Simulation summary

## Ba₄Pd₃In (space group Pmm2, No. 25)
r²SCAN results
interband ε2 (3 eV): 10
interband ε2 (5 eV): 3.2

## NbMnCoRu (space group F-43m, No. 216)
r²SCAN results
interband ε2 (3 eV): 31
interband ε2 (5 eV): 12

## Li₆CrH₈ (space group Fm-3m, No. 225)
r²SCAN results
interband ε2 (3 eV): 1.2
interband ε2 (5 eV): 1.9

## ordered CaGa₀.₅Al₁.₅ (space group R-3m, No. 166)
r²SCAN results
interband ε2 (3 eV): 12
interband ε2 (5 eV): 6.3

## NbRh3 (space group P63/mmc)
r²SCAN results
interband ε2 (0.5 eV): 52
interband ε2 (0.75 eV): 34
interband ε2 (1 eV): 33
interband ε2 (1.25 eV): 26
interband ε2 (1.5 eV): 28
interband ε2 (2 eV): 34

## Ca₂IrGe₂ (space group C2/m, No. 12)
r²SCAN results
interband ε2 (3 eV): 11
interband ε2 (5 eV): 6.9

## Sr₄Ni (space group Pm-3m, No. 221)
r²SCAN results
interband ε2 (0.5 eV): 26
interband ε2 (0.75 eV): 39
interband ε2 (1 eV): 29
interband ε2 (1.25 eV): 22
interband ε2 (1.5 eV): 17
interband ε2 (2 eV): 9.0

## TiVIn2 (space group P4/mmm)
r²SCAN results
interband ε2 (3 eV): 15
interband ε2 (5 eV): 13

## Ca₅Al₂ (space group R-3m, No. 166)
r²SCAN results
interband ε2 (0.5 eV): 35
interband ε2 (0.75 eV): 34
interband ε2 (1 eV): 31
interband ε2 (1.25 eV): 24
interband ε2 (1.5 eV): 22
interband ε2 (2 eV): 13

## Hf₂Si (dihafnium silicide) (space group P-62m, No. 189)
r²SCAN results
interband ε2 (3 eV): 9.6
interband ε2 (5 eV): 8.4

## RhPb₂ (space group I4/mcm, No. 140)
r²SCAN results
interband ε2 (3 eV): 17
interband ε2 (5 eV): 7.7

## RuCuZnGa (space group Pmmm, No. 47)
r²SCAN results
interband ε2 (3 eV): 13
interband ε2 (5 eV): 9.1

## NbCr₂B₄ (space group Immm, No. 71)
r²SCAN results
interband ε2 (0.5 eV): 57
interband ε2 (0.75 eV): 48
interband ε2 (1 eV): 43
interband ε2 (1.25 eV): 36
interband ε2 (1.5 eV): 30
interband ε2 (2 eV): 21

## LaNi₉Si₂ (space group I4₁/amd, No. 141)
r²SCAN results
interband ε2 (3 eV): 11
interband ε2 (5 eV): 6.5

## ScZrZnGa (space group F-43m, No. 216)
r²SCAN results
interband ε2 (3 eV): 14
interband ε2 (5 eV): 6.0

## Ti2ZnGa (space group Fm-3m)
r²SCAN results
interband ε2 (0.5 eV): 21
interband ε2 (0.75 eV): 21
interband ε2 (1 eV): 24
interband ε2 (1.25 eV): 27
interband ε2 (1.5 eV): 30
interband ε2 (2 eV): 20

## Au₆SnSb (space group I4/mmm, No. 139)
r²SCAN results
interband ε2 (3 eV): 12
interband ε2 (5 eV): 5.0

## RuPt4 (space group R-3m)
r²SCAN results
interband ε2 (3 eV): 12
interband ε2 (5 eV): 4.9

## Ho3Os (space group Pnma)
r²SCAN results
interband ε2 (0.5 eV): 69
interband ε2 (0.75 eV): 48
interband ε2 (1 eV): 37
interband ε2 (1.25 eV): 26
interband ε2 (1.5 eV): 18
interband ε2 (2 eV): 21

## La₅Zr₃N₈ (space group R-3m, No. 166)
r²SCAN results
interband ε2 (3 eV): 4.3
interband ε2 (5 eV): 5.3

## ScNiPtIn (space group F-43m, No. 216)
r²SCAN results
interband ε2 (0.5 eV): 100
interband ε2 (0.75 eV): 55
interband ε2 (1 eV): 21
interband ε2 (1.25 eV): 23
interband ε2 (1.5 eV): 16
interband ε2 (2 eV): 11

## ScAg2In (space group Fm-3m)
r²SCAN results
interband ε2 (0.5 eV): 19
interband ε2 (0.75 eV): 12
interband ε2 (1 eV): 12
interband ε2 (1.25 eV): 26
interband ε2 (1.5 eV): 26
interband ε2 (2 eV): 15

## Pt3Cu4 (space group R-3)
r²SCAN results
interband ε2 (0.5 eV): 61
interband ε2 (0.75 eV): 32
interband ε2 (1 eV): 31
interband ε2 (1.25 eV): 35
interband ε2 (1.5 eV): 32
interband ε2 (2 eV): 20

## TbRhSi₃ (space group I4mm, No. 107)
r²SCAN results
interband ε2 (0.5 eV): 32
interband ε2 (0.75 eV): 38
interband ε2 (1 eV): 31
interband ε2 (1.25 eV): 27
interband ε2 (1.5 eV): 32
interband ε2 (2 eV): 23

## Hf₂V₃Ru (space group P6₃/mmc, No. 194)
r²SCAN results
interband ε2 (0.5 eV): 68
interband ε2 (0.75 eV): 56
interband ε2 (1 eV): 62
interband ε2 (1.25 eV): 52
interband ε2 (1.5 eV): 47
interband ε2 (2 eV): 26

## Y₃Mg₃ZnGa₂ (space group P-62m, No. 189)
r²SCAN results
interband ε2 (0.5 eV): 38
interband ε2 (0.75 eV): 34
interband ε2 (1 eV): 39
interband ε2 (1.25 eV): 33
interband ε2 (1.5 eV): 30
interband ε2 (2 eV): 25

## BaPd₂SnBi (space group P2₁/m, No. 11)
r2SCAN+rVV10 results
interband ε2 (3 eV): 7.9
interband ε2 (5 eV): 7.2

## BaAu₂SnSi (space group P4/nmm, No. 129)
r²SCAN results
interband ε2 (0.5 eV): 53
interband ε2 (0.75 eV): 19
interband ε2 (1 eV): 15
interband ε2 (1.25 eV): 16
interband ε2 (1.5 eV): 19
interband ε2 (2 eV): 13

## Ca₂Pd₂AgAu₅ (space group P4/mbm, No. 127)
r²SCAN results
interband ε2 (3 eV): 9.8
interband ε2 (5 eV): 4.4

## Ag₄Zn₅Ga (space group P4/mmm, No. 123)
r²SCAN results
interband ε2 (3 eV): 6.4
interband ε2 (5 eV): 2.8

## Sc₄HfSb₅ (space group Immm, No. 71)
r2SCAN+rVV10 results
interband ε2 (0.5 eV): 18
interband ε2 (0.75 eV): 11
interband ε2 (1 eV): 11
interband ε2 (1.25 eV): 11
interband ε2 (1.5 eV): 12
interband ε2 (2 eV): 15

## LaPdSnGe (space group Cmcm)
r²SCAN results
interband ε2 (3 eV): 13
interband ε2 (5 eV): 8.6